Computed values

We ran HSE06 hybrid DFT on Ni replacing In in CuAl2-type AgIn2 (1/16 substitution) and found that its substitution energy is 0.60 eV.
We ran AM05 on Cd replacing Zn (next to 4 Au and 4 Zn) in ZrAuZn2 in F-43m (1/16 substitution) (remark: doubtful: it includes the strain energy of another functional's geometry) and found that its substitution energy is 0.16 eV.
When Au substituting for Ni in LaNiCuGa in R3m (1 in 8) is calculated with r2SCAN meta-GGA, the substitution energy is -0.24 eV.
We ran HSE06 hybrid DFT on Li replacing Pb in rocksalt lead telluride in Fm-3m (1/16 substitution) (remark: doubtful: it includes the strain energy of another functional's geometry) and found that its substitution energy is -0.18 eV.
When Al replacing Si (site 2 of 2) in CaPd3Si2 in Imm2 (1/12 substitution) is calculated with HSE06 hybrid DFT, the substitution energy is -0.61 eV.
We ran r2SCAN meta-GGA on Te replacing S in a sheet of NbS2H (1/18 substitution) and found that its substitution energy is 0.89 eV.
When P substituting for C in HfZr2CN2 in I4/mmm (1 in 5) is calculated with rev-vdW-DF2 (remark: doubtful: it includes the strain energy of another functional's geometry), the substitution energy is 1.43 eV.
We ran PET-OMat-S (machine-learned potential) on Bi replacing Ta (site 1 of 4) in Ta5Nb2MoC8 in C2/m (1/10 substitution) and found that its substitution energy is 7.67 eV.
When Ga replacing In in Pd2InO4 in C2/c (1/4 substitution) is calculated with MACE-MPA-0 (machine-learned potential), the substitution energy is 0.15 eV.
We ran DFT (PBEsol) on Li replacing Ag (next to 10 Ag and 2 Pt) in PtAg8 in I4/mmm (1/24 substitution) and found that its substitution energy is -0.69 eV.
When Pb replacing Sb (site 1 of 2) in Sc8SnSb5 in I-4 (1/10 substitution) is calculated with r2SCAN+SOC (remark: doubtful: it includes the strain energy of another functional's geometry), the substitution energy is 0.95 eV.
When Hf replacing Zr in ScZrAl in I4mm (1/9 substitution) is calculated with r2SCAN+SOC, the substitution energy is 0.10 eV.
When Li substituting for Ag in ScPt2Ag in I4/mmm (1 in 8) is calculated with SG4, the substitution energy is -0.46 eV.
We ran rVV10 on P replacing S in SnPt2SSe5 in P3m1 (1/4 substitution) and found that its substitution energy is 0.56 eV.
We ran TM on Ag replacing Ta in M'-type yttrium tantalate (1/4 substitution) (remark: doubtful: it includes the strain energy of another functional's geometry) and found that its substitution energy is 12.64 eV.
When In replacing Hg (next to 1 S and 3 Se) in Hg3SSe2 in Cm (1/18 substitution) is calculated with r2SCAN+rVV10, the substitution energy is -0.71 eV.
We ran PET-OMat-S (machine-learned potential) on Cu replacing Pt (site 3 of 3) in Y2TaPt4Ge3 in C222 (1/12 substitution) and found that its substitution energy is 1.57 eV.
We ran DFT (PBEsol) on Mg replacing Ca (6-fold site) in Ca4IrO6 in R-3c (1/16 substitution) and found that its substitution energy is 0.75 eV.
When Zn replacing W in tungsten diarsenide in C2/m (1/12 substitution) is calculated with r2SCAN+SOC (remark: doubtful: it includes the strain energy of another functional's geometry), the substitution energy is 1.03 eV.
When Bi replacing Ta in wolframite-type gallium tantalate (1/8 substitution) is calculated with AM05 (remark: doubtful: it includes the strain energy of another functional's geometry), the substitution energy is 7.44 eV.
We ran DFT (PBEsol) on Y replacing Sc (site 2 of 2) in ScAl2N3 in Cm (1/6 substitution) and found that its substitution energy is 1.02 eV.
We ran DFT-LDA on Sb replacing In (site 1 of 2) in In3Te4 in R-3m (1/12 substitution) (remark: doubtful: it includes the strain energy of another functional's geometry) and found that its substitution energy is 0.64 eV.
When Pd substituting for Al in Zr3AlC2 MAX phase in P63/mmc (1 in 6) is calculated with r2SCAN+rVV10, the substitution energy is 0.11 eV.
We ran rVV10 on Co replacing Ti (site 2 of 2) in ZnPbTi4N2 in P-6m2 (1/16 substitution) and found that its substitution energy is 2.23 eV.